## SrYSe$_2$ in #166
r²SCAN+rVV10 results
11 component of the elastic stiffness tensor in Voigt notation: 115 GPa
12 component of the elastic stiffness tensor in Voigt notation: 31.1 GPa
13 component of the elastic stiffness tensor in Voigt notation: 47.4 GPa
33 component of the elastic stiffness tensor in Voigt notation: 103 GPa
44 component of the elastic stiffness tensor in Voigt notation: 57.8 GPa
14 component of the elastic stiffness tensor in Voigt notation: 22.6 GPa